Computed values

crystal & symmetry & case & functional & remark & result \\
\hline
β-Si$_{3}$N$_{4}$(0001) with 6.0 × 10^14 cm⁻² NH$_{2}$ and 6.0 × 10^14 cm⁻² NH & - & etch step (*N)2(*NH)Si(NH2) + HF(g) + HF(g) → (*N)2(*NH)SiF + HF(g) + NH3(g) (HF replacing NH2, with a second HF as the proton's relay), surface unit cell of 1.50 nm² & r²SCAN+rVV10 & a proton is already shared or passed in the adsorbed state & ΔZPE for co-adsorbing both reactant molecules prior to reaction 0.20 eV \\
amorphous Al$_{2}$O$_{3}$ on an amorphous SiO$_{2}$ substrate & - & Si atom (bonded to 3 O at 1.60 to 1.62 Å and 1 Si at 2.37 Å; 1.3 Å from the defect's centre; 4.1 Å into the amorphous SiO2 from the interface) at an O vacancy (charge 0; 3.1 Å into the amorphous SiO2 from the interface) in a stack & r²SCAN ΔSCF on HSE06 geometries & atoms' shifts narrowly missed their lab check; one small model of the interface; the frozen core made Si's shifts 12% too large in test molecules & core-level shift (CLS) of Si 2p from its mean binding energy inside the pristine (defect-free) amorphous SiO$_{2}$ -0.72 eV \\
H2O adsorbed on Ru(10-15) precovered with 1.2 dmbd per nm² & - & 1.69 nm² cell, dmbd: 2,3-dimethylbutadiene & rev-vdW-DF2 & - & minimum adsorbate–surface O–Ru distance 2.27 Å; maximum O-H bond length within the adsorbate 0.99 Å \\
polar o-phase (Pca21) ZrO$_{2}$ (010) film with 6 layers of metal ions and vacuum on both sides & - & c-polar, 2×1, unterminated surfaces, Ge for Zr at 1 per 54 Å² cell, dopants sited in the second cation layer & r²SCAN on r²SCAN+rVV10 geometries & not checked against measurements & Ge doping energy ΔE with uptake of GeO$_{2}$ (rutile) and release of ZrO$_{2}$ (monoclinic) -0.094 eV per Ge; ΔE$_{vac}$(doped) − ΔE$_{vac}$(undoped) with ΔE$_{vac}$ taken as dopant-side face minus far face -0.28 eV \\
a Si dangling bond (backed by three O) with added H near the interface of SiO2 on Si0.5Ge0.5(001) strained to Si & - & 3.2 Å into the amorphous SiO2 from interface 2 & hybrid DFT (HSE06) & one site in one model; shallow levels aren't counted; a lower structure may be missing & stable charge state for E$_{F}$ from E$_{V}$ to E$_{C}$ in Si$_{0.5}$Ge$_{0.5}$ 0.00 e \\
amorphous Ga-Zn oxide (Ga:Zn = 5:1) & - & Zn atom (neighbours O at 2.02, 2.03, 2.04, 2.07 and 2.16 Å; nearest metal Ga at 2.92 Å), defect-free, quenched sample 7 & r²SCAN ΔSCF & not checked against measurements; a learned potential made the glass & Zn 2p chemical shift in binding energy, referenced to the average of all Zn sites in the defect-free film 0.00 eV \\
wurtzite BeO & P63mc & Rh on Be's site & hybrid DFT (HSE06) & less sure for a partly filled d or f shell; the host's gap may be too narrow & (2+/+) level relative to the valence band maximum 1.45 eV; (2+/+) level's depth below the conduction band minimum 8.12 eV; (+/0) level relative to the valence band maximum 3.08 eV; (+/0) level's depth below the conduction band minimum 6.49 eV; (0/-) level relative to the valence band maximum 5.28 eV; (0/-) level's depth below the conduction band minimum 4.29 eV \\
interstitial Rh in amorphous AlN & - & -1 charge state, Fermi level at the middle of the gap, averaged over supercells using the most stable site in each & DFT (r2SCAN) & not checked against measurements; a learned potential made the glass & solution energy referenced to bulk Rh 1.56 eV; solution energy referenced to the isolated Rh atom -3.84 eV \\
non-crystalline In-Zn oxide of metal composition In:Zn = 5:1 & - & O atom (neighbours In at 2.14 Å (which has 6 O), In at 2.21 Å (5 O), In at 2.27 Å (5 O), In at 2.36 Å (5 O); 1.92 Å from the defect) at an O vacancy (charge +2; the missing O was bonded to 2 In and 1 Zn; nearest metals In at 1.9 Å, Zn at 2.0 Å, In at 2.2 Å, In at 3.0 Å and In at 3.2 Å), 1 eV smearing, energy calibration from the experimental ZnO peak position & r²SCAN with a full core hole & not checked against measurements; a learned potential made the glass; the structure isn't a minimum in HSE06 & O K-edge XANES peak height (absolute cross section, peak 1 of 2) 1.47 Mb; oxygen K-edge photoabsorption cross section at peak 2 of 2 0.68 Mb \\
amorphous indium gallium zinc oxide with an atomic ratio of In:Ga:Zn = 10:1:1 & - & O atom (bonded to 3 In; 2.62 Å from the defect) at interstitial H (charge -1; as H on metal; nearest metals In at 1.7 Å, In at 2.0 Å, In at 3.1 Å, In at 3.5 Å and Ga at 3.7 Å) & DFT (r2SCAN) & not checked against measurements; a learned potential made the glass; usually not the lowest form at this charge; without the cell's charged background, about 0.2 eV higher per unit of positive charge; with the core hole its sign may differ & initial-state chemical shift of the O 1s binding energy from its mean in the defect-free film -0.32 eV; ΔE$_{B}$(O 1s, initial state) with respect to the same site in the defect-free cell -0.04 eV \\
(101)-oriented alpha-cristobalite SiO$_{2}$ with 4.9 Q3 Si-OH surface sites per nm² & - & band of the Si-O stretch of O bonded to Ir and Si (one mode per cell) at the reacting site after the step O-H* + Ir(MeCp)(chd) → O-Ir(chd)* + MeCpH (chd = 1,3-cyclohexadiene), 1.6 nm² supercell & r²SCAN+rVV10 & such values missed their lab check in r2SCAN+rVV10; the product may have lower forms & harmonic vibrational frequency 959 cm^-1; harmonic vibrational frequency upon H-to-D isotopic substitution 963 cm^-1 \\
bimolecular gas-phase insertion step SiCl$_{2}$ + Si(CH$_{3}$)$_{4}$ → CH$_{3}$Si(CH$_{3}$)$_{2}$SiCl$_{2}$CH$_{3}$ & - & - & ωB97X-D3(BJ) & - & S(TS) − S(separated reactants) at 298 K and 1 bar on the singlet spin surface -173.6 J/(mol K); zero-point energy correction to the activation enthalpy from separated reactants (singlet pathway) 5.6 kJ/mol \\
amorphous indium gallium zinc oxide with an atomic ratio of In:Ga:Zn = 1:3:6 & - & Zn atom (bonded to 4 O; 3.20 Å from the defect) at two interstitial H from a split H2 (charge 0; as one H on metal and a hydroxyl; the metals nearest to either H are Zn at 1.7 Å, Zn at 1.8 Å, Ga at 2.3 Å, Zn at 2.5 Å and In at 2.7 Å) & DFT (r2SCAN) & such values missed their lab check; a learned potential made the glass; the sign means little, as η is near 1 & ⁶⁷Zn quadrupole coupling C_Q (eQV_zz/h) -14.5 MHz; η (EFG) 0.94 \\
gas-phase protolysis Ti(CH3)2Cp2 + HCl → Ti(CH3)2CpCl + CpH & - & - & ωB97X-D3(BJ) & - & S(TS) − S(separated reactants) at 298 K and 1 bar on the singlet spin surface -137.6 J/(mol K); zero-point energy correction to the activation enthalpy from separated reactants (singlet pathway) 4.7 kJ/mol \\
Ni at the grain boundary of a Σ13 (431)[-111] symmetric tilt bicrystal of bcc Mo & - & sitting substitutionally on Mo positions, solute excess counted as 3.95 solute atoms per nm² & r²SCAN + Landauer transport & this method missed its lab check on pure metals' clean boundaries; may not be converged & increase in resistance-area product over the clean boundary 0.042 fΩ m²; RA 0.853 fΩ m²; average probability of electron reflection 50.2 %; area-normalized Landauer conductance 0.5889 ×10¹⁵ S/m² \\
W-site B in amorphous W$_{39}$Si$_{23}$N$_{38}$ & - & averaged over the different sites & PBEsol on r²SCAN geometries & not checked against measurements; a learned potential made the glass; some hops differ from the host atom's; only 1 site gave a value; sites were chosen for an easy hop of the host's atom & dopant–vacancy pair binding energy, adjacent W vacancy, positive if attractive 0.10 eV; activation energy of the vacancy hop relative to that of W itself (difference in barriers minus vacancy binding) -0.25 eV \\
amorphous In-Ga-Zn oxide (In:Ga:Zn = 3:1:1) & - & Ga atom (bonded to 5 O; 3.36 Å from the defect) at an O vacancy holding one H (charge +1; as H on metal; the missing O was bonded to 3 In; nearest metals In at 2.0 Å, In at 2.1 Å, In at 2.3 Å, Zn at 2.8 Å and Ga at 3.3 Å) & DFT (r2SCAN) & not checked against measurements; a learned potential made the glass; includes a lasting rearrangement of the glass; without the cell's charged background, about 0.2 eV higher per unit of positive charge; with the core hole its sign may differ & initial-state chemical shift of the Ga 1s binding energy from its mean in the defect-free film 0.03 eV; ΔE$_{B}$(Ga 1s, initial state) with respect to the same site in the defect-free cell -0.06 eV \\
HI adsorbed on Rh(111) precovered with 1.9 acac per nm² & - & 1.57 nm² cell, acac: acetylacetonate & r²SCAN+rVV10//rev-vdW-DF2 & the same calculation in rev-vdW-DF2 missed its lab check on clean surfaces; the slab's lower magnetic state isn't used & E$_{ads}$ (negative if bound) -0.79 eV \\
the aqueous cleavage of the Ge-Si bond of GeH3-SiH3 (a cluster model of SiGe) by HF2⁻ with NH4⁺ & - & 3 further explicit waters, etchant at 1 mol/L, its parts already together, direct path with no adduct & ωB97M-V/SMD//B3LYP-D4 & this method missed its lab check & relative electronic energy of the pre-reactive complex (separated reactants set to zero) -17.6 kJ/mol; TS ΔE$_{el}$ vs. isolated reactants (Ge-F forming, Ge-Si breaking, H transfer) 122.5 kJ/mol; ΔE$_{elec}$ of the product complex vs. separated reactants -30.0 kJ/mol \\
wurtzite gallium nitride & P6$_{3}$mc, no. 186 & manganese–silicon defect pair (Mn$_{Ga}$–Si$_{Ga}$), charge +1, Cs symmetry, local vibrational mode: the highest of 8, mainly a stretch of N-Si & DFT (r2SCAN) & - & harmonic vibrational frequency shift on substituting ³⁰Si for the defect's ²⁸Si -5.3 cm^-1; Δω$_{harm}$ (¹⁴N → ¹⁵N at an N site 1.75 Å from the defect Si) -17.9 cm^-1 \\
gaseous MnCp2 & - & name: bis(cyclopentadienyl)manganese & CCSD(T)//ωB97X-D3(BJ) & a ground state's spin is unsure & adiabatic ionization potential 6.10 eV \\
a-Zr$_{2}$Al$_{2}$O$_{7}$ & - & reaction Zr-O + H2 → Zr-H + H-O of one molecule with one Zr-O bond, one reaction site selected for a low transition state, bond length 2.12 Å, 6 O on the attacked Zr, 2 Al and 1 Zr on the leaving O, angles to that bond at O of 108° and 130° & r²SCAN+rVV10 & this method missed its lab check on reaction energies; a learned potential made the glass; other bonds change too; the search is unsure in glasses with a metal; the attacked bond doesn't fully break & Gibbs free energy of reaction at 25 °C with each gas at 1 bar 1.63 eV; Gibbs free energy of reaction at 400 °C with each gas at 1 bar 2.14 eV; Gibbs free energy of reaction at 900 °C with each gas at 1 bar 2.82 eV \\
rock-salt PbSe & Fm-3m & interstitial Cu, with the pure elements as reservoirs & rev-vdW-DF2 with HSE06 band edges & a lower state may be missing; not checked against measurements & formation energy with the Fermi level at midgap 0.86 eV; thermodynamically stable charge state at E$_{F}$ = E$_{VBM}$ + E$_{g}$/2 1 e \\
Cl transfer to the surface (SiH$_{3}$Cl* → SiH$_{3}$* + Cl*) on the Si-terminated (112) slab of tetragonal MoSi$_{2}$ with a preadsorbed Br layer of 6.5 atoms nm⁻² & - & 1.24 nm² surface supercell & r²SCAN+rVV10//rev-vdW-DF2 & not checked against measurements; the surface itself rearranges; the layer rearranges into a higher form than its reference, and a lower one may exist; the layer has a lower arrangement that the search missed & surface reaction energy ΔE, each adsorbate in its own cell 0.08 eV \\
interstitial oxygen close to the interface between Al$_{2}$O$_{3}$ and GaN(0001) & - & 0.2 Å into the amorphous Al2O3 from interface 2, the N face, (000-1), of GaN against Al2O3, bonded to 3 Al at charge 0, bonded to 4 Al at charge -2 & hybrid DFT (HSE06) & one site in one model; shallow levels aren't counted; the defect moves or rebonds away from this site; its depth differs with its charge & stable charge state at the VBM of GaN 0.00 e; stable defect charge state at E$_{F}$ = E$_{C}$ of GaN -2 e \\
tantalum nitride (TaN) & P-6m2, no. 187 & gold impurity atoms dissolved, Δμ$_{i}$ ≤ 0 and vacancy E$_{f}$ ≥ 0 as the only bounds on the rich limits, no limits from other compounds & optB86b-vdW on r²SCAN geometries & not checked against measurements & Q$_{int}$ (equilibrium, Ta-rich, from the most stable site) 10.75 eV; Q$_{int}$ (equilibrium, N-rich, from the most stable site) 13.42 eV \\
sapphire (aluminum oxide) & - & yttrium–vacancy defect pair (Y$_{Al}$–V$_{Al}$), charge 0, spin 1/2, about C1 symmetry, nucleus: O with 3 Al at 1.77 to 1.83 Å, 2.7 Å from the atom with the most spin & r²SCAN on HSE06 geometries & a lower, rearranged state exists; in a test radical the isotropic part was over 25% off the all-electron value & a$_{iso}$(¹⁷O) -4.79 MHz; uniaxial hyperfine constant b of the oxygen-17 nucleus (A∥ = a + 2b) -5.64 MHz \\
Hf$_{0.75}$Zr$_{0.25}$O$_{2}$:Ga (Pca2₁, 12.5% cation-site substitution, 3.12% of O sites vacant for charge balance) & - & σ = 0, single SQS configuration, Hf$_{21}$Zr$_{7}$Ga$_{4}$O$_{62}$ & hybrid DFT (HSE06) & not checked against measurements; the polar phase is strongly distorted & bulk modulus (Voigt–Reuss–Hill average) 181 GPa; isotropic aggregate shear modulus, (G$_{V}$ + G$_{R}$)/2 83 GPa \\
WSSe (S-W-Se upward) sliding atop WSSe (Se-W-S upward) from AbA BcB to AbA CaC stacking & - & P$_{⊥}$ = 2 GPa, sites bottom → top, anions uppercase & r²SCAN+rVV10 & not checked against measurements & lattice constant a (taken from the isolated layer and kept fixed) 3.237 Å; lone-WSSe-layer potential step magnitude on this lattice 0.716 V; change in the electrostatic potential discontinuity, top-side minus bottom-side vacuum 190.1 mV; switchable out-of-plane polarization P_2D (half the absolute change in dipole per area) 0.841 pC/m; barrier to relative in-plane translation of the layers 26.49 meV per unit cell; sliding energy barrier per unit area 2.920 meV Å⁻² \\
the gas-phase dissociative electron attachment e⁻ + VH(vinyl)3 → V(vinyl)3⁻ (rearranged) + H & - & - & ωB97M-V//ωB97X-D3(BJ) & not checked against measurements; unsure, as CCSD(T) disagrees & 0 K thermochemical limit for the reaction 0.64 eV \\
C diffusion along the Σ13 (320)[001] symmetric tilt grain boundary in fcc Cu & - & - & RPBE & the same calculation in r2SCAN missed its lab check & ΔE$_{seg}$ (reference: most stable solute site in bulk Cu, negative = segregation favored) -0.50 eV \\
non-crystalline Ga-Zn oxide of metal composition Ga:Zn = 2:1 & - & Ga atom (bonded to 5 O; 3.95 Å from the defect) at an O vacancy (charge 0; the missing O was bonded to 2 Ga and 1 Zn; nearest metals Ga at 1.4 Å, Zn at 1.7 Å, Ga at 1.8 Å, Zn at 3.3 Å and Ga at 3.5 Å) & DFT (r2SCAN) & such values missed their lab check; a learned potential made the glass & nuclear quadrupole coupling constant C_Q of ⁷¹Ga -8.3 MHz; η (EFG) 0.84 \\